First-principles data

An O atom (bonded to 4 In; 3.97 Å from the defect) at interstitial H (charge -1; as H on metal; nearest metals In at 1.8 Å, In at 1.9 Å, Zn at 2.2 Å, Zn at 3.5 Å and In at 3.5 Å) in amorphous In-Zn oxide (In:Zn = 5:1) was studied in HSE06 on r2SCAN geometries (remark: such values missed their lab check; a learned potential made the glass; usually not the lowest form at this charge), where its ¹⁷O quadrupolar coupling constant C_Q equals -2.69 MHz.

Within LAK on r2SCAN geometries, an O atom (bonded to 5 In; to 4 In without the defect; 3.79 Å from the defect) at an O vacancy holding two H (charge +2; as one H on metal and a hydroxyl; the missing O was bonded to 4 In; nearest metals In at 2.1 Å, In at 2.1 Å, In at 2.4 Å, In at 2.6 Å and In at 3.5 Å) in non-crystalline In2O3 (remark: such values missed their lab check; a learned potential made the glass; the sign means little, as η is near 1) is found to have a ¹⁷O quadrupolar coupling constant C_Q of -1.83 MHz.

Within HSE06 on r2SCAN geometries, an O atom (bonded to 3 In and 1 Zn at 1.94 to 2.35 Å) (the lower in coupling of 2 such) in a-InZnO (In:Zn = 2:1) (quenched, defect-free, sample ID 3) (remark: such values missed their lab check; a learned potential made the glass) is found to have a ¹⁷O quadrupolar coupling constant C_Q of 0.57 MHz.

Within r2SCAN meta-GGA, an O atom (of a hydroxyl; neighbours Ga at 1.98 Å (which has 5 O), In at 2.16 Å (6 O), In at 2.51 Å (7 O); H at 1.002 Å; 1.0 Å from the defect) at interstitial H (charge +1; as a hydroxyl; nearest metals Ga at 2.3 Å, Ga at 2.4 Å, In at 2.5 Å, Ga at 3.0 Å and In at 3.0 Å) in a-InGaO (In:Ga = 1:2) (remark: such values missed their lab check; a learned potential made the glass; the sign means little, as η is near 1) is found to have a ¹⁷O quadrupolar coupling constant C_Q of 4.25 MHz and a quadrupolar asymmetry parameter ηQ of 0.89.

Within r2SCAN meta-GGA, an O atom (bonded to 3 In and 1 Zn at 1.89 to 2.25 Å) in amorphous In-Ga-Zn oxide (In:Ga:Zn = 10:1:1) (defect-free, quenched sample 6) (remark: such values missed their lab check; a learned potential made the glass) is found to have a ¹⁷O quadrupolar coupling constant C_Q of -1.34 MHz and a quadrupolar asymmetry parameter ηQ of 0.71.

Within HSE06 on r2SCAN geometries, an O atom (bonded to 3 Ga at 1.82 to 2.02 Å) in a-InGaO (In:Ga = 1:5) (quenched, defect-free, sample ID 7) (remark: such values missed their lab check; a learned potential made the glass) is found to have a ¹⁷O quadrupolar coupling constant C_Q of 4.96 MHz.

An O atom (bonded to 2 In and 1 Ga; 2.70 Å from the defect) at an O vacancy (charge 0; the missing O was bonded to 3 In and 1 Ga; nearest metals Ga at 1.6 Å, In at 2.1 Å, In at 2.6 Å, In at 2.6 Å and Ga at 3.6 Å) in amorphous In-Ga oxide (In:Ga = 1:1) was studied in HSE06 on r2SCAN geometries (remark: such values missed their lab check; a learned potential made the glass), where its ¹⁷O quadrupolar coupling constant C_Q equals 5.58 MHz.

An O atom (bonded to 4 In; 3.19 Å from the defect) at interstitial H (charge -1; as H on metal; nearest metals In at 1.9 Å, In at 1.9 Å, Ga at 3.2 Å, Ga at 3.3 Å and Ga at 3.3 Å) in a-InGaZnO (In:Ga:Zn = 3:1:1) was studied in HSE06 on r2SCAN geometries (remark: such values missed their lab check; a learned potential made the glass; usually not the lowest form at this charge), where its ¹⁷O quadrupolar coupling constant C_Q equals 3.43 MHz.